DFT results

WRh₃ (I4/mmm, #139), (100) surface, 3.8 Å film; r2SCAN; computed VBM–CBM gap 0.0 eV